First-principles data

amorphous SiO2 with 4.1 OH per nm², reaction [CH3O3S]* + MoO2Cl2 → Cl* + [CH3O3S]MoO2Cl at a full inhibitor layer of methanesulfonic acid (bound by MeSO3H + OH* → CH3SO3* + H2O; 3.4 per nm²), less one molecule per cell,, 1.45 nm² cell; r2SCAN+rVV10 (remark: not checked against measurements; one patch of a glass that a learned potential made; the slab has a lower form); energy of the transition state with respect to the separated reactants: 0.78 eV; E<sub>a</sub> from the adsorbed state: 1.49 eV; reaction energy before product desorption, relative to the separated reactants: -0.45 eV; ΔE, separated reactants → separated products: 0.45 eV